Computed values

Compound  Space group  Case  Theory  Magnetic moment per atom [Bohr magnetons per atom]
Cr2FePtNi2  P4mm, No. 99  -  MS1  0.95
wolframite-type MnMoO4  -  biaxially strained by -2.25% in the (001) plane  HSE06  0.83
Y3Fe2B2N3  I4/mmm  spins alternating (101) planes  HSE06  0.00
Gd3Pt2AuIn3  P-62m, No. 189  lattice parameters set to La3Pt2AuIn3 values  HSE06  2.48